CdRhBr₆ (cadmium rhodium bromide) (R3̄, #148) | r2SCAN meta-GGA | density of states within about 0.2 eV of the Fermi energy: 0.780 states/eV per atom
C₆H₁₆I₂N₂Pd (C2/c, #15), under 1 GPa | HSE06 hybrid DFT | conduction-band effective mass: 1.06 mₑ
Ca₂LaAgSe₄ (calcium lanthanum silver selenide) (Cmmm, #65) | HSE12s | computed lowest direct band-gap energy E_dir: 2.983 eV
Au₃TeO₃F₃ (R3, #146) | CAM-B3LYP | computed band gap E_g: 3.01 eV
Ga₂SbNAs₂ (P3m1, #156) | vdW-DF2 | formation enthalpy: 0.17 eV atom⁻¹
C₈H₂₆Al₂N₄ (P1̄, #2), under 6 GPa | r2SCAN+D3(BJ) | harmonic mean of the directional hole effective masses: 2.830 mₑ
Hf2CoSi2 (C2/m) | TM (remark: doubtful: it includes the strain energy of another functional's geometry) | formation enthalpy: -0.97 eV atom⁻¹
chalcopyrite MgGeAs₂ | r2SCAN meta-GGA | 50th-percentile optical transition energy: 4.015 eV
K4Cu2AsSb (Amm2), -3% uniaxial strain along [100] | DFT (PBEsol) | harmonic mean of the directional hole effective masses: 1.664 mₑ
Ge₈Cd₂SeS₅Te₄ (Cm, #8) | DFT (PBEsol) | computed lowest direct band-gap energy E_dir: 0.860 eV
Mg4CuS5 (Immm) | MGGAC | density of states within about 0.2 eV of the Fermi energy: 0.376 states/eV per atom
La-Ag-Pb-Ga compound La₄Ag₂PbGa (R3̄m, #166), uniaxial strain ∥ [112̄0]: +3.6%, transverse dimensions constant | r2SCAN meta-GGA | average nearest-neighbor distance: 3.260 angstrom | minimum first-shell distance around Ag: 3.245 angstrom | maximum distance from Ag to its first-shell neighbors: 3.952 angstrom
Ir₃Se₂Te₄ (C2/m, #12), +0.75% [100] uniaxial strain | DFT (PBEsol) | density of states within about 0.2 eV of the Fermi energy: 0.173 states/eV per atom | strain energy: 0.660 meV atom⁻¹ | tension-positive uniaxial stress: 1.299 GPa
Au-Ag-Sn compound AuAg₂Sn₄ (C2/m, #12) | HSE06 hybrid DFT | density of states within about 0.2 eV of the Fermi energy: 0.331 states/eV per atom
Nb-Rh compound Nb₂Rh₃ (Immm, #71) | vdW-DF | computed band gap E_g: 0.00 eV
CaCdOS (P6₃mc, #186) | PBEsol+D3(BJ) | formation enthalpy: -1.91 eV atom⁻¹
TiSi₄C₄Sn (Cm, #8) | DFT (PBEsol) | volume: 13.4 Å³ per atom
Cs2ReF6 (P-3m1) | DFT-LDA | net magnetic moment μ: 0.33 μ_B/atom
chalcopyrite CuInS₂, +2% [100] uniaxial strain | HSE06 hybrid DFT | computed lowest direct band-gap energy E_dir: 1.178 eV; vs experiment: unstrained CuInS2 (chalcopyrite, I-42d): band gap = 1.5 eV
Mg₄SSe₂Te (C2, #5) | r2SCAN meta-GGA | 50th-percentile optical transition energy: 6.576 eV | energy difference ΔE with respect to the I4̄2m ordered configuration: 5.580 meV atom⁻¹
Hg₂PoTe (P4/mmm, #123), +1% [110] uniaxial strain | MS-B86bl | volume: 28.9 Å³ per atom
In₃AlB₈ (indium aluminum boride) (P6/mmm, #191) | SG4 | formation enthalpy: 0.34 eV atom⁻¹
Bi4As2Se3 (P-3m1) | MACE-MPA-0+D3(BJ) (machine-learned potential) | volume: 27.7 Å³ per atom
KAgO₂ (potassium silver oxide) (Pmmm, #47), -2% equibiaxial strain in (001) | PET-MAD-S 1.6 (machine-learned potential) | volume: 15.1 Å³ per atom
Ge₂BiNbO₆ (R3, #146) | r2SCAN+rVV10 | computed lowest direct band-gap energy E_dir: 2.404 eV
SrWF₆ (strontium tungsten fluoride) (C2/m, #12) | DFT (PBEsol) | mass density: 5.589 g cm⁻³ | average nearest-neighbor distance: 2.030 angstrom | lattice constant a: 6.719 angstrom | cell parameter along the b axis: 6.373 angstrom | unit-cell edge length c: 5.695 angstrom | angle between the a and c axes of the conventional cell: 110.1 deg
Ca₂RuCuO₆ (calcium ruthenium copper oxide) (R3, #146) | MACE-MPA-0 (machine-learned potential) | elastic modulus C44: 19.24 GPa | ν_VRH: 0.390 | polycrystalline P-wave velocity: 5.328 km s⁻¹ | v_t (polycrystal): 2.260 km s⁻¹ | elastic Debye temperature θ_D: 333.3 K
HfZrCN (P4mm, #99) | SCAN | R at 589 nm: 43.42 % | real part of the complex refractive index at 589 nm: 1.482 | imaginary refractive index (589 nm): 2.078 | real part of the complex refractive index at 193 nm: 2.267 | imaginary refractive index (193 nm): 1.808
Ti-Cu compound TiCu₃ (Pm3̄m, #221), lattice parameters set to TiPd₃ values | r2SCAN meta-GGA | net magnetic moment μ: 0.46 μ_B/atom
Ag2Zn5Al (Pbam), +3% biaxial strain in the (010) plane | SevenNet-l3i5 (machine-learned potential) | volume: 16.4 Å³ per atom
VMo₂TaSe₈ (vanadium molybdenum tantalum selenide) (P3m1, #156), +1.5% [112̄0] uniaxial strain | HSE06 hybrid DFT | computed band gap E_g: 0.00 eV
CuZnHgBSe4 (I-4), +1% uniaxial strain along [100] | r2SCAN meta-GGA | volume: 21.0 Å³ per atom